DFT results

crystal & system & functional & remark & reaction energy with products at infinite separation [eV] & reaction energy ΔE before by-product desorption, products adsorbed [eV] & desorption energy of the gas-phase product [eV] \\
\hline
otherwise adsorbate-free Si(111)-2×2 with adatoms & reaction H* + H* → H2(g) (recombinative desorption) at an adatom and the nearest rest atom (Si-H and Si-H), 1.54 nm² cell & rev-vdW-DF2//r2SCAN+rVV10 & not checked against measurements & 1.45 & 1.40 & 0.05 \\